Computed values

Calculations on the reaction MoOF4 → MoOF3* + F* at a full inhibitor layer of bis(dimethylamino)dimethylsilane (bound by SiMe2(NMe2)2 → SiC6H17N2* + ½ H2; 2.0 per nm²) on Mo (110), bare (1.54 nm² cell) with optB88-vdW//r2SCAN+rVV10 (remark: not checked against measurements; its electronic state is in doubt; the inhibitors move aside, over an unknown barrier) yield an energy of the transition state with respect to the separated reactants of -3.32 eV and a barrier height measured from the adsorbed state of 0.24 eV. With HSE06 on r2SCAN geometries, we obtain for 4H-SiC (P63mc) with Sn on 6.25% of the Si sites (3.0×10²¹ cm⁻³) (periodic array of neutral dopants, site beside 4 C (hexagonal), at the undoped r2SCAN lattice, site symmetry 3m, no spin-orbit coupling) (remark: not checked against measurements; another form is close in energy, and other methods may prefer it; other states lie between the host-like edges) a calculated eigenvalue gap between occupied and empty bands of the doped system on the k-mesh used of 2.901 eV. Calculations on Bi(NH<sub>3</sub>)<sub>2</sub>(OH)(H<sub>2</sub>O)<sub>3</sub>²⁺ (aq) (roughly octahedral, singlet) with B3LYP-D4/C-PCM with no outer waters yield an O-H bond distance (most positive H) of 0.971 Å, a vibrational ZPE of 417.6 kJ/mol and a number of atoms directly bonded to the bismuth atom of 6. Calculations on the complex formed by the Ga vacancy and a substitutional B impurity at the Ga site in gallium nitride (charge 0, spin 3/2, about C1 symmetry, nucleus: Ga with 4 N at 1.92 to 1.99 Å, 3.62 Å from the atom with the most spin) with PBEsol on HSE06 geometries (remark: the isotropic part lacks core polarization) yield a ⁶⁹Ga isotropic hyperfine coupling of -28.6 MHz and a b(⁶⁹Ga) (axial hf term, A∥ = a + 2b) of 0.16 MHz. Calculations on a substitutional Mg impurity at the In site in bixbyite indium oxide (charge 0, spin 1/2, on the In site with 6 O at a mean 2.19 Å, about C2 symmetry, nucleus: In with 6 O at 2.12 to 2.23 Å, 2.23 Å from the atom with the most spin, mean of 2 alike) with HSE06 (remark: a lower, rearranged state exists; the isotropic part lacks core polarization) yield a ¹¹⁵In isotropic hyperfine constant of -60.0 MHz and a b(¹¹⁵In) (A∥ = a + 2b) of -1.57 MHz. Calculations on CCHCHCHC* → CHCHC* + CHC* on Ru(10-11) with harmonic transition-state theory on rev-vdW-DF2 (remark: this method missed its lab check on barriers) yield a lg(k<sub>fwd</sub>/s⁻¹) at 200 °C of 2.3, a lg(k<sub>fwd</sub>/s⁻¹) at 300 °C of 4.2, a lg(k<sub>fwd</sub>/s⁻¹) at 400 °C of 5.5 and a log10 of the reverse rate constant in s⁻¹ at 300 °C, per site at unit coverages of 3.1. With r2SCAN-D4//ωB97X-D3(BJ), we obtain for the gas-phase ion-pair formation e⁻ + YCp3 → YCp2⁺ + Cp⁻ + e⁻ (remark: not checked against measurements) a 0 K thermochemical threshold energy of 6.98 eV. Calculations on the reaction ring-C6* → chain-C6* on Al/Rh-terminated RhAl(110) (chain-C6: a chain of bare carbon atoms, ring-C6: a ring of bare carbon atoms) with harmonic transition-state theory on optB88-vdW//rev-vdW-DF2 (remark: the same calculation in rev-vdW-DF2 missed its lab check on barriers) yield a lg(k<sub>fwd</sub>/s⁻¹) at 200 °C of 8.4, a lg(k<sub>fwd</sub>/s⁻¹) at 300 °C of 9.3, a lg(k<sub>fwd</sub>/s⁻¹) at 400 °C of 10.0 and a log₁₀ of the backward rate constant k<sub>b</sub> (s⁻¹) at 300 °C of -6.0.